[scalar-relativistic CCSD(T)] an isolated pair of neutral Si and Ag atoms, lowest electronic state found, classical scattering by the repulsive part of the potential, by centre-of-mass energy (remark: not checked against measurements; less sure, as one determinant describes the pair poorly): momentum-transfer cross section (at 300 eV) = 2.30 Å², momentum-transfer cross section (at 1000 eV) = 1.17 Å², momentum-transfer cross section (at 3000 eV) = 0.560 Å²
[transition-state theory on optB88-vdW//r2SCAN+rVV10] bare TiN(100), reaction Ru(chd)(CO)3 → C9H7O3Ru* + H* (by C-H scission, on the surface's metal atoms; Ru(chd)(CO)3 = tricarbonyl(1,3-cyclohexadiene)ruthenium) at a full inhibitor layer of pyridine (bound by pyridine → C5H4N* + ½ H2; 4.5 per nm²), 1.78 nm² cell, gas at 10 Pa (remark: not checked against measurements; from a constrained structure, not a true saddle; its electronic state is in doubt; the final products' energy is unknown; with estimated vibrations): log10 of the net rate per site in s⁻¹, ignoring competing reactions (150 °C) = -36.1, log10 of the net rate per site in s⁻¹, ignoring competing reactions (250 °C) = -29.6, log10 of the net rate per site in s⁻¹, ignoring competing reactions (350 °C) = -25.1
[ωB97M-V/C-PCM//B3LYP-D4] SiH2(NH2)–NHSiH3 + H3PO4 reaction in water (Si–N cleavage, cluster model of H-rich nitride or polysilazane), microsolvated by 3 extra waters, 1 mol/L etchant, associative route (remark: this method missed its lab check; the change with temperature is unreliable; probably overstates the barrier, as another protonated group would leave first; ωB97M-V's Si-N barriers are far below those from measured etch rates): log10 of the Eyring rate per bond in s⁻¹ (80 °C, 1 mol/L of etchant) = 6.0, log10 of the Eyring rate per bond in s⁻¹ (160 °C, 1 mol/L of etchant) = 7.2
[LDA + Landauer transport] the hcp Ru(0001) / L10 TiAl(101) junction, listed from the bottom up, matched at 4:2 surface cells, strained by up to 2.7%, close-packed rows parallel (remark: the same calculation in r2SCAN missed its lab check on sharp joins of pure metals; an idealized interface; its magnetic state is unsure): specific resistance = 1.00 fΩ m², mean electron reflection probability (incident from the lower Ru) = 67.9 %, mean electron reflection probability (incident from the upper TiAl) = 39.2 %, Landauer conductance per area = 0.5350 ×10¹⁵ S/m²
[GGA-PBEsol] lone Au ad-atom directly on MgO(100), with no layer in between, unreacted on the surface (remark: the same calculation in r2SCAN+rVV10 missed its lab check): binding energy against the free atom (positive if bound) = 1.18 eV
[LC-ωPBE-D3(BJ)/SMD//B3LYP-D4] Si–N bond cleavage in Si(CH3)2(NH2)-NHSiH3 (a cluster model of SiCN) by H3PO4 in aqueous solution, microsolvated by 3 extra waters, 1 mol/L etchant, associative route (remark: this method missed its lab check): Gibbs energy of the reactant complex relative to the separated reactants (25 °C) = -21.3 kJ/mol, Gibbs energy of the first transition state relative to the separated reactants (Si-O forms, 25 °C) = 9.5 kJ/mol, Gibbs energy of the first intermediate relative to the separated reactants (adduct, 25 °C) = -16.9 kJ/mol, Gibbs energy of the second transition state relative to the separated reactants (H transfer, 25 °C) = -8.9 kJ/mol, Gibbs energy of the second intermediate relative to the separated reactants (adduct, 25 °C) = -41.2 kJ/mol, Gibbs energy of the third transition state relative to the separated reactants (Si-N breaks, 25 °C) = -29.4 kJ/mol
[r2SCAN+rVV10] pseudomorphic Mo film on Rh(100) (remark: this method missed its lab check on wetting): energy per atom to add monolayer 1 from the unstrained bulk metal (negative if it wets) = 0.25 eV, energy per atom to add monolayer 2 from the unstrained bulk metal = 0.04 eV, energy per atom to add monolayer 3 from the unstrained bulk metal = 0.45 eV, change in surface energy from the first monolayer, against the bulk metal = 0.57 J/m², binding energy per atom of the first monolayer against free atoms (positive if bound) = 5.73 eV, energy per atom to bury the first monolayer under the substrate's top layer = -0.94 eV
[HSE] cubic In2O3, In vacancy, 6-fold O-coordinated In site, mean distance 2.18 Å, total magnetic moment 1 μB for q = -2 and 0 μB for q = -3, metastable configuration for q = -2 (remark: one charge is never the lowest (negative U)): transition level above valence band (-2/-3) = 1.74 eV, transition level below conduction band (-2/-3) = 0.86 eV
[r²SCAN] amorphous In-Zn oxide (In:Zn = 1:3), In atom (bonded to 5 O; 2.09 Å from the defect) at an O vacancy holding one H (charge +1; as H on metal; the missing O was bonded to 1 In and 3 Zn; nearest metals Zn at 1.7 Å, In at 2.1 Å, Zn at 2.2 Å, Zn at 2.5 Å and Zn at 3.1 Å) (remark: such values missed their lab check, which had only other elements; a learned potential made the glass): quadrupole coupling C_Q of ¹¹⁵In = 113 MHz, field-gradient asymmetry η = 0.41
[LAK on r2SCAN geometries] non-crystalline In–Ga–Zn oxide with [In]:[Ga]:[Zn] = 3:1:2, O atom (neighbours Zn at 1.97 Å (which has 3 O), Zn at 2.00 Å (4 O), Zn at 2.09 Å (4 O), In at 2.10 Å (5 O); 2.43 Å from the defect) at an O vacancy (charge 0; the missing O was bonded to 2 In and 2 Zn; nearest metals Zn at 1.7 Å, In at 2.0 Å, Zn at 2.3 Å, In at 2.5 Å and In at 3.2 Å) (remark: such values missed their lab check; a learned potential made the glass; it may ionize in a larger cell; the sign means little, as η is near 1): quadrupole coupling C_Q of ¹⁷O = 2.26 MHz, field-gradient asymmetry η = 0.98
[HSE] monoclinic HfO2 in P21/c, Ti atom occupying a Hf lattice site, charge +1, spin 1/2, about C1 symmetry, nucleus: O with 1 Ti at 1.88 Å and 2 Hf at 2.16 to 2.21 Å, 2.6 Å from the atom with the most spin: principal ¹⁷O hyperfine value (smallest in size) = 0.33 MHz, principal ¹⁷O hyperfine value (middle in size) = -0.48 MHz, principal ¹⁷O hyperfine value (largest in size) = -42.1 MHz, core-polarization part of the isotropic ¹⁷O hyperfine coupling = 12.1 MHz
[RPBE//r2SCAN+rVV10] H-covered GaN(0001)-2×2 with N adatoms, neutral Mg atom on Ga's site, 1.05 nm² cell (remark: r2SCAN+rVV10 missed its lab check; the dopant has lost some of that site's bonds; the polar slab has an unscreened field): segregation energy from the fifth atomic layer to the top atomic layer (a site that bears an adatom) (negative if favourable) = -0.31 eV
[B2GP-PLYP-D3(BJ)//ωB97X-D3(BJ)] ion-pair process e⁻ + Mo(CF3)Cl5 → [MoCl5]⁻ + [CF3]⁺ + e⁻ (gas phase) (remark: not checked against measurements): thermochemical threshold energy at 0 K = 5.69 eV
[B3LYP-D4/C-PCM with no outer waters] [HfCl5(H2O)]− in water, singlet with an octahedral ligand arrangement: shortest bond length from Hf to Cl = 2.427 Å, longest bond length from Hf to Cl = 2.482 Å, bond length from Hf to water = 2.265 Å
[r2SCAN ΔSCF on r2SCAN+rVV10 geometries] dehydrated amorphous SiO2 with strained, exposed Si sites and 1.4 free OH/nm², Xe atom (in FXe; bonded to F, and to O of the surface) of reacted XeF2 (split into FXe (on O) and F (on Si)), at a coverage of 0.69/nm² (remark: its lab check passed, but had no case like this; one small patch, and a learned potential made the glass; the surface is metastable, as it has a lower form; other products may be lower; less sure, as electrons probably drifted into a level that the hole pulls down): core-level Xe 3d5/2 binding energy (from the vacuum level of the adsorbate-free surface, calibrated to one measured line) = 678.35 eV
[ωB97M-V/C-PCM//B3LYP-D4] aqueous cleavage of the Si-H bond of Si(OSiH3)(SiH3)2-H (a cluster model of silicon's native oxide) by water, 3 additional explicit water molecules, pure water, associative mechanism (remark: this method missed its lab check; the change with temperature is unreliable): log10 of the Eyring rate per bond in s⁻¹ (80 °C, in pure water) = -3.8, log10 of the Eyring rate per bond in s⁻¹ (160 °C, in pure water) = -2.4
[transition-state theory on optB88-vdW//r2SCAN+rVV10] a-Al2O3 (7.2 OH/nm²), reaction O-H* + SiCl4 → O-SiCl3* + HCl, lateral cell area 1.11 nm², under 10 Pa of gas (remark: not checked against measurements; one patch of a glass that a learned potential made; other bonds change too; the slab has a lower form): Arrhenius activation energy of desorption of the gaseous product (250 °C) = 0.41 eV, log10 of the rate constant of desorption of the gaseous product in s⁻¹ (250 °C) = 11.1
[r2SCAN + Kubo-Greenwood on PBEsol geometries] molybdenum silicide MoSi2 in I4/mmm, randomly distributed H interstitials, 5.8 defects per 100 lattice sites, static lattice, directionally averaged (remark: not checked against measurements; over 15% unsure, as the sampled cells differ; the extrapolation to zero broadening is over 20% unsure; may be somewhat high, as the method gives the perfect crystal a resistivity too; the host has few or slow carriers, so it may be off severalfold): residual resistivity = 14.0 μΩ cm, residual resistivity per defect concentration = 2.4 μΩ cm per % of sites
[transition-state theory on r2SCAN+rVV10] bare Ru(0001), reaction Ru(PhEt)(Et-chd) → Ru(PhEt)* + Et-chd* (Ru(PhEt)(Et-chd) = (1-ethyl-1,4-cyclohexadiene)(ethylbenzene)ruthenium) at a full inhibitor layer of trimethoxy(propyl)silane (bound by Si(nPr)(OMe)3 → SiC6H15O3* + ½ H2; 1.9 per nm²), less one molecule per cell,, 1.57 nm² cell, gas at 10 Pa (remark: not checked against measurements; an upper limit; with estimated vibrations): log10 of the reaction probability per collision (250 °C) = 0.0
[PBE0-D3(BJ) on r2SCAN+rVV10 geometries] hydrogenated amorphous silicon carbonitride (SiCN:H) with 39% H (modelled as Si36N22C28H54), reaction Si-C + H2 → Si-H + H-C of one molecule with one Si-C bond, at one 1.89 Å bond picked for a low product, with the attacked Si bonded to 1 H, 1 N and 2 C, and the leaving C to 1 H and 3 Si at angles of 90°, 110° and 146° to the bond (remark: the glass is a bond-switching model): calculated gap of the cell at Γ (before the molecule comes) = 5.49 eV, calculated gap of the cell at Γ (with the molecule beside it, before it reacts) = 5.59 eV, calculated gap of the cell at Γ (at the transition state) = 5.50 eV, calculated gap of the cell at Γ (in the product) = 5.56 eV
[r2SCAN-D4//ωB97X-D3(BJ)] gas-phase dissociation WO2(OiPr)2 → WO2(OiPr) + OiPr (remark: not checked against measurements): bond dissociation energy at 0 K = 4.71 eV
[HSE06 + transition-state theory with a kT/h prefactor] Si DB backed by three Si atoms near the Si(001)/SiO2 interface, interface model 3, 0.8 Å into the Si from interface 2, total charge -1, reaction: Si-H + H in a bond of the channel → bare Si + H2 (remark: one path at one site in one model; the bonds that change differ from those named; the reactants have a lower arrangement; this method missed its lab check): log10 of the zero-point-corrected forward rate per second (at 125 °C) = 3.4, log10 of the zero-point-corrected forward rate per second (at 400 °C) = 7.5
[PBE0-D3(BJ)] the gas-phase reaction GaEt3(OH2) → GaEt3 + H2O: Ga-O distance to the leaving ligand in the reactant = 2.265 Å, total Wiberg-Mayer bond order to the leaving ligand = 0.26, relaxed force constant of the bond that breaks = 37 N/m, Bader charge on the leaving ligand in the reactant = 0.04 e, electronic dissociation energy to unrelaxed fragments = 54 kJ/mol
[r²SCAN] wz-Ga0.75Sc0.25N with a cation-site Gd concentration of 12.5%, zero pressure, single Ga30Sc12Gd6N48 SQS realization, uniform (no nucleation or domain walls) switching through the layered hexagonal structure (remark: the same calculation in r2SCAN+rVV10 missed its lab check; real films switch at far lower fields): intrinsic coercive field from the path's steepest slope (forward) = 19.2 MV/cm, intrinsic coercive field from the path's steepest slope (backward) = 19.7 MV/cm